Computed values

| crystal | functional | remark | nearest-neighbour distance to Ru at the preferred adsorption site [Å] | height above the topmost atom of the clean surface at the most stable adsorption site [Å] | Bader charge in the ground-state adsorption site [e] | absolute Hirshfeld spin moment of the adatom at its most stable site [μB] |
|---|---|---|---|---|---|---|
| individual Mo adatom on Ru(0001) in the presence of 0.25 ML of coadsorbed Cl | r2SCAN+rVV10 | the slab's magnetism may be an artefact; the added element's arrangement is assumed | 2.28 | -0.11 | 1.04 | 0.00 |